Simulation summary

- Ta_Co at the Si-terminated CoSi2(111)/N-terminated WC-type TaN(0001) coincidence interface, one solute atom per 0.86 nm², matched at 7:12 surface cells, rotated by 10.9°, TaN strained by -2.2% and -2.2%: RPBE (remark: the same calculation in r2SCAN missed its lab check; an idealized interface, with no sites tried inside the TaN; may depend strongly on the coverage; a lower structure may exist; the clean interface may be only metastable; the conductor would break within itself first; the fracture surfaces are metastable) Rice-Wang strengthening energy per solute atom (positive = strengthening, negative = embrittling), solute remaining on the CoSi2 surface 2.28 eV
- tantalum nitride (P-62m), interstitial B atom, most stable site, B takes a site of N and pushes that atom out, B next to 1 N, host N displaced off the lattice sites, B taken from B2H6 with release of H2: r²SCAN (remark: not checked against measurements) solution energy without ZPE correction 3.51 eV, E_sol (with ZPE) 3.20 eV
- fluorinated α-Al2O3(0001), with 10.2 F per nm², ligand transfer F* + SiHCl(CH3)2 → H* + SiFCl(CH3)2, which hands H to a top Al atom (originally bonded to 2 O and 2 F), 1.37 nm² cell: RPBE//r2SCAN+rVV10 (remark: r2SCAN+rVV10 missed its lab check on barriers; a more strongly bound state lies off this path; the starting site has a lower form) max_(i<j) (E_j − E_i) along the reaction path, including desorption 1.01 eV
- α-cristobalite SiO2(101) slab with 4.9 single Si–OH groups per square nanometer of surface, reaction O-H* + Ti(OMe)4 → O-Ti(OMe)3* + MeOH (first ligand exchange), 1.63 nm² cell: HSE06-D3(BJ)//r2SCAN+rVV10 (remark: r2SCAN+rVV10 missed its lab check on barriers) ΔE‡ relative to the adsorbed reactants 0.03 eV, transition state energy E_TS referenced to the non-interacting reactants -0.96 eV, E_a,rev (from adsorbed products) 0.55 eV, effective activation barrier E_eff (maximum height of any state above any preceding state, desorption included) 0.70 eV
- Si(110) with adsorbed H covering the rest of the surface, band of the Ge-H stretch of GeH bonded to three Si (one mode per cell) at the reacting site before the step Cl* + H* → HCl(g) (at two top atoms that face each other across a trough (Ge-Cl and Ge-H)), 1.3 nm² cell: r2SCAN+rVV10 harmonic frequency 2098 1/cm, band position with Morse anharmonic correction 2020 1/cm, harmonic frequency with H replaced by D 1494 1/cm
- O vacancy near the interface of amorphous SiO2 on monolayer MoS2, 4.5 Å into the amorphous SiO2 from interface 1, total charge 0, reaction: Si-Si + a free H atom → Si• + H-Si, or a bridge of H: RPBE (remark: one path at one site in one model; may include a change elsewhere in the stack; a doubtful saddle; no saddle lies above both ends; not checked against measurements) reverse activation energy 0.94 eV
- gaseous W(C6H6), name: (benzene)tungsten: G0W0@ωB97X-D3(BJ)//ωB97X-D3(BJ) (remark: not checked against measurements; a ground state's spin is unsure) IE of occupied level 1, numbered from the top with degenerate levels merged 6.1 eV, IE of occupied level 2, numbered from the top with degenerate levels merged 6.9 eV, IE of occupied level 3, numbered from the top with degenerate levels merged 7.5 eV, IE of occupied level 4, numbered from the top with degenerate levels merged 7.6 eV, IE of occupied level 5, numbered from the top with degenerate levels merged 10.9 eV, IE of occupied level 6, numbered from the top with degenerate levels merged 12.7 eV
- nickel (Fm-3m), B bound to a monovacancy, ferromagnetic, B next to 8 Ni, including the vacancy's formation, B taken from α-rhombohedral B: PBEsol on rescaled RPBE geometries (remark: not checked against measurements) solution energy without ZPE correction 0.57 eV